DFT results

compound & space group & system & theory & remark & result \\
\hline
Y2Te3 & Fddd & at 600 K & r²SCAN+rVV10 & - & lattice contribution to the thermal conductivity along a within one grain of size 100 nm 0.97 W/m-K; lattice thermal conductivity κ$_{L}$ of an individual 100 nm crystallite along the b axis 1.1 W/m-K; single-grain lattice thermal conductivity κ$_{l}$ (c axis, 100 nm grain) 1.0 W/m-K \\
marcasite-type osmium diphosphide & #58 & - & DFT-r2SCAN & - & centroid of the Os-projected phonon DOS 172 cm⁻¹; centroid of the P-projected phonon DOS 370 cm⁻¹ \\
B$_{2}$Li$_{3}$O$_{6}$Y & #14 & - & DFT-r2SCAN & - & 1D u$_{rms}$(Li) at 0 K 0.081 Å; 1D u$_{rms}$(Y) at 0 K 0.036 Å; 1D u$_{rms}$(B) at 0 K 0.053 Å; 1D u$_{rms}$(O) at 0 K 0.058 Å \\
O$_{7}$Sc$_{3}$Ta & #20 & hole transport & r²SCAN + spin-orbit coupling & - & absolute Seebeck coefficient S(T = 900 K) at doping level N = 1e+18 cm⁻³ 788 μV/K; absolute Seebeck coefficient S(T = 900 K) at doping level N = 1e+19 cm⁻³ 589 μV/K; absolute Seebeck coefficient S(T = 900 K) at doping level N = 1e+20 cm⁻³ 391 μV/K; absolute Seebeck coefficient S(T = 900 K) at doping level N = 1e+21 cm⁻³ 197 μV/K \\
double perovskite Ba$_{2}$MoO$_{6}$Zn & - & hole transport & HSE06 + spin-orbit coupling & - & absolute Seebeck coefficient S(T = 600 K) at doping level N = 1e+18 cm⁻³ 856 μV/K; absolute Seebeck coefficient S(T = 600 K) at doping level N = 1e+19 cm⁻³ 658 μV/K; absolute Seebeck coefficient S(T = 600 K) at doping level N = 1e+20 cm⁻³ 460 μV/K; absolute Seebeck coefficient S(T = 600 K) at doping level N = 1e+21 cm⁻³ 263 μV/K \\
thallium(III) phosphate (TlPO$_{4}$) & #63 & - & DFT-r2SCAN & - & F$_{vib}$ including zero-point energy at 50 K 82 meV/atom; F$_{vib}$ including zero-point energy at 100 K 80 meV/atom; F$_{vib}$ including zero-point energy at 200 K 69 meV/atom; F$_{vib}$ including zero-point energy at 298 K 52 meV/atom; F$_{vib}$ including zero-point energy at 600 K -34 meV/atom; F$_{vib}$ including zero-point energy at 1000 K -201 meV/atom \\
AsInO$_{3}$ & #160 & 300 K & DFT-r2SCAN & - & median phonon mean free path for heat conduction 56 nm; median v$_{g}$ of heat-carrying phonons 2.4 km/s; median τ$_{ph}$ (heat carriers) 21 ps \\
AlCo$_{2}$Fe & #123 & - & DFT-r2SCAN & - & centroid of the Co-projected phonon DOS 227 cm⁻¹; centroid of the Fe-projected phonon DOS 244 cm⁻¹; centroid of the Al-projected phonon DOS 320 cm⁻¹ \\
CuO$_{8}$P$_{2}$Sr$_{2}$ & #12 & - & DFT-r2SCAN & - & % change in a per 1% change in cell volume 0.30; percent change in lattice parameter b per 1% change in volume 0.21; percentage lattice strain Δc/c at 1% volume dilatation 0.46 \\
Li$_{2}$NO$_{2}$P & #36 & hole transport & HSE06 + spin-orbit coupling & The holes are so heavy that they may hop rather than move in bands, which the calculation assumes & absolute Seebeck coefficient S(T = 600 K) at doping level N = 1e+18 cm⁻³ 893 μV/K; absolute Seebeck coefficient S(T = 600 K) at doping level N = 1e+19 cm⁻³ 695 μV/K; absolute Seebeck coefficient S(T = 600 K) at doping level N = 1e+20 cm⁻³ 496 μV/K; absolute Seebeck coefficient S(T = 600 K) at doping level N = 1e+21 cm⁻³ 298 μV/K \\
ClHSc & #166 & hole transport & HSE06 + spin-orbit coupling & - & absolute Seebeck coefficient S(T = 900 K) at doping level N = 1e+18 cm⁻³ -33 μV/K; absolute Seebeck coefficient S(T = 900 K) at doping level N = 1e+19 cm⁻³ -32 μV/K; absolute Seebeck coefficient S(T = 900 K) at doping level N = 1e+20 cm⁻³ -27 μV/K; absolute Seebeck coefficient S(T = 900 K) at doping level N = 1e+21 cm⁻³ 22 μV/K \\
Ba2FeO3F & P4/nmm & at 300 K & r²SCAN+U & - & frequency ω at which the normalized cumulative κ$_{L}$ reaches 50% 56 cm⁻¹; frequency ω at which the normalized cumulative κ$_{L}$ reaches 90% 271 cm⁻¹ \\
cesium iodate (CsIO$_{3}$) & #160 & electrons as charge carriers & HSE06 + spin-orbit coupling & - & maximum S²σ/τ at room temperature for abs(S) ≥ 100 μV/K 3.1 ×10¹⁰ W/(m K² s); maximum S²σ/τ at 600 K for abs(S) ≥ 100 μV/K 9.2 ×10¹⁰ W/(m K² s); maximum S²σ/τ at 900 K for abs(S) ≥ 100 μV/K 25 ×10¹⁰ W/(m K² s) \\
alpha-lithium aluminate & - & - & DFT-r2SCAN & - & average second-order on-site IFC of Li atoms 63 N/m; average second-order on-site IFC of Al atoms 361 N/m; average second-order on-site IFC of O atoms 261 N/m \\
strontium digermanide (SrGe$_{2}$) & #62 & - & DFT-r2SCAN & - & frequency of the strongest IR mode 113 cm⁻¹; intensity of the strongest infrared line 133 km/mol; total integrated IR intensity 435 km/mol; max. polar LO freq. 289 cm⁻¹ \\
Ge$_{3}$S$_{2}$Se & #11 & 300 K & r²SCAN+rVV10 & - & lattice contribution to the thermal conductivity along a within one grain of size 100 nm 0.74 W/m-K; lattice thermal conductivity κ$_{L}$ of an individual 100 nm crystallite along the b axis 4.0 W/m-K; single-grain lattice thermal conductivity κ$_{l}$ (c axis, 100 nm grain) 0.58 W/m-K \\